Simulation summary

rhombohedral K4NaCl5 (R-3m), (0001) in-plane biaxial strain of +1.2% by DFT (PBE) -> energy relative to the unstrained cell 0.707 meV/atom, mean in-plane stress, positive in tension 0.322 GPa
tetragonal CsSi (I41/acd), (100) in-plane biaxial strain of +0.75% by MACE-MPA-0 (machine-learned potential) -> energy relative to the unstrained cell 0.341 meV/atom, mean in-plane stress, positive in tension 0.183 GPa
monoclinic Sb4Se3SI4 (Pm), uniaxial [100] strain of +2% by DFT-LDA (remark: doubtful: it includes the strain energy of another functional's geometry) -> energy relative to the unstrained cell 3.003 meV/atom
orthorhombic ZnSb (Pbca), uniaxial [100] strain of +2% by r2SCAN meta-GGA -> energy relative to the unstrained cell 2.371 meV/atom, uniaxial stress, positive in tension 1.516 GPa
monoclinic AlTaO4 (C2/m), [010], [001] shear strain component = +4.5% by DFT (PBE) -> energy relative to the unstrained cell 5.419 meV/atom, shear stress 3.190 GPa
zinc-blende AlP, (001) in-plane biaxial strain of -1% by PET-OMat-S (machine-learned potential) -> energy relative to the unstrained cell 1.739 meV/atom, mean in-plane stress, positive in tension -1.325 GPa
GaS, nanosheet, -0.75% in-plane uniaxial strain perpendicular to the shortest lattice vector by DFT (PBEsol) -> energy relative to the unstrained cell 0.497 meV/atom, uniaxial stress, positive in tension -0.644 N/m
monoclinic Ta2NbVO10 (Pm), uniaxial [001] strain of -0.75% by SevenNet-l3i5 (machine-learned potential) -> energy relative to the unstrained cell 0.467 meV/atom, uniaxial stress, positive in tension -1.434 GPa